DFT results

| crystal | symmetry | method | remark | result |
|---|---|---|---|---|
| C1 Ge3 Si2 Sn2 | Cm, #8 | DFT-PBE | - | lattice constant a 14.81 Å; lattice constant b 3.881 Å; lattice constant c 6.950 Å; density 4.918 g/cm³; mean distance to the nearest neighbour 2.293 Å; β of the conventional cell 117.7 ° |
| Al2 Mg3 N4 | C2/c, #15 | DFT-PBE | doubtful | hole mass (harmonic mean over directions) 0.741 m_e |
| Bi-II | - | PBE+D3(BJ) | - | density of states within about 0.4 eV of the Fermi level 0.573 states/eV per atom |
| Cu1 F2 O2 V1 | P2₁/c, #14 | PBE+U | - | volume 10.9 Å³/atom |